First-principles data

formula, symmetry, case, method, remark, result, expt.
NdAlSi, I41md, -, r2SCAN, -, volume per atom 21.7 Å3/atom, -
Ti3Si, Pm-3n, -, r2SCAN, -, formation energy per atom -0.45 eV/atom, -
bismuth telluroiodide, P3m1, -, r²SCAN+rVV10, -, frequency of the lowest-lying optic mode at the zone centre 61 cm-1; frequency of the highest optical mode at the Γ point (LO–TO splitting included) 156 cm-1; mean polar phonon frequency 65 cm-1, -
Li3SrAlTe4, P-43m, -, HSE06, -, theoretical bandgap 2.78 eV, -
Sr3OI3Cl, P-1, -, r²SCAN+rVV10, -, density ρ 4.56 g/cm^3; E_hull (compound itself excluded from the hull) 34 meV per atom; atomisation energy per atom 4.21 eV/atom, -
Tl3SbS4, P-1, -, r²SCAN+rVV10, -, "electron DOS mass 0.62 mₑ; electron effective mass in the lightest direction 0.30 mₑ; heaviest principal electron mass 0.59 mₑ; splitting between the lowest and next conduction bands at the conduction band minimum 0.46 eV; m*_DOS,h 2.51 mₑ; effective hole mass mh* along the direction of smallest mass 0.59 mₑ", -
SrReN3, Cc, -, BEEF-vdW, -, density ρ 5.10 g/cm^3, -
SrTl2, P63/mmc, -, anisotropic Eliashberg theory in PBEsol, -, superconducting transition temperature from anisotropic Eliashberg theory 0.0 K, -
CsAu3, R-3, -, r2SCAN, -, theoretical bandgap 0.00 eV, -
Mg2ScTaO6, R3, gap: G0W0, "the Bethe-Salpeter equation (on r²SCAN's bands, from G0W0's gap)", -, theoretical excitation energy of the lowest bright exciton (using the G0W0 quasiparticle gap) 5.87 eV, -
lambda-lanthanum borate, -, -, r2SCAN, -, static k value 14.1, "static permittivity 12.5 (ceramic, at microwave frequency)"
LiPd2Ga2, P-3m1, "wavelength: 633, thickness: 10", "PBE, for the best-conducting or the mean polarisation", -, lowest plasmon energy ħω_p (highest-conductivity or averaged polarization) 13.50 eV, -
CsSbO(OH)4, I-4, -, HSE06, -, total magnetic moment per atom 0.00 μB/atom, -
YMgHgCd, F-43m, -, r2SCAN, -, intrinsic resistivity at 300 K 11.7 μΩ-cm, -
Mg2IrSi, P63/mmc, -, r2SCAN, -, density ρ 6.72 g/cm^3; E_hull (compound itself excluded from the hull) -74 meV per atom; atomisation energy per atom 4.45 eV/atom; DOS at EF 0.18 per eV per atom, -
BaAl2Ge2, I4/mmm, -, linear response in PBEsol, -, λe-ph 0.32, -
Ba2ZnI2Cl4, Fmm2, -, r²SCAN+rVV10, without LO-TO splitting, top zone-centre optical mode 363 cm-1, -
rhenium nitride tetrachloride, I4, -, r²SCAN+rVV10, -, total magnetic moment per atom 0.00 μB/atom, -
tungsten disulfide, R-3m, "gap: HSE06, wavelength: 589, thickness: 500", "r²SCAN+D4 with independent particles and HSE06's gap, where absorption reaches 1 per μm", "by direct transitions alone, 0.51 eV above the indirect gap", photon energy at α = 1 × 10⁴ cm⁻¹ 2.28 eV, -
TlCuHfS3, Cmcm, -, HSE06, -, theoretical bandgap 1.75 eV, -
LiAl2SbO6, R3, -, HSE06, -, theoretical bandgap 5.64 eV, -
GaPH2Br2, C2221, -, r2SCAN, -, volume per atom 24.5 Å3/atom, -
Cs2GeI4, Fmm2, -, HSE06, -, theoretical Eg^dir 1.46 eV, -
CaCu5-type LaNi5, P6/mmm, -, r2SCAN, -, formation energy per atom -0.23 eV/atom, "formation enthalpy -159.1 kJ/mol (298 K, HCl solution calorimetry)"
HfTcRuSb, P4/nmm, -, r²SCAN+rVV10, -, total magnetic moment per atom 0.00 μB/atom, -
TlFeF4, P4/mmm, -, r2SCAN, -, total magnetic moment per atom 0.00 μB/atom, -
LiOs2O2Br4, Cm, -, optB86b-vdW, -, density ρ 6.86 g/cm^3; DOS at EF 0.407 per eV per atom, -
copper zinc silicon selenide, Pmm2, -, HSE06, -, theoretical bandgap 0.55 eV, "Cu2ZnSiSe4 (wurtz-stannite, Pmn21): band gap 2.2 eV (300 K, indirect)"
SrIF, P4/nmm, -, r2SCAN, -, static k value 6.9, -
MoTeSe, Pnma, -, HSE06 with spin-orbit coupling, -, "ΔEg (smallest vertical gap minus band gap, HSE06 with SOC) 0.00 eV; SOC-induced band gap narrowing (HSE06) 0.10 eV", -
CaIn8, I4/mmm, -, r2SCAN, -, theoretical bandgap 0.00 eV, -
Zr6MoBi2, P-62m, -, r2SCAN, -, density ρ 8.57 g/cm^3; E_hull (compound itself excluded from the hull) 14 meV per atom; atomisation energy per atom 5.22 eV/atom; DOS at EF 0.59 per eV per atom, -